Computed values

crystal, case, method, remark, result
gas-phase ion-pair formation e⁻ + Co(NH2)(iPr-amd) → Co(NH2)⁻ + iPr-amd⁺ (rearranged) + e⁻, "iPr-amd: N,N'-diisopropylacetamidinato", ωB97M-V//ωB97X-D3(BJ), not checked against measurements, thermochemical onset at 0 K 8.59 eV
the aqueous half-reaction [NiCl(H2O)5]²⁺ + e⁻ ⇌ [NiCl(H2O)5]⁺, -, ωB97M-V/SMD//B3LYP-D4 with no outer waters and a literature proton hydration energy, this method missed its lab check; the method's mean absolute error on like measurements is 0.49 V; spin-contaminated, standard half-cell reduction potential versus SHE 3.33 V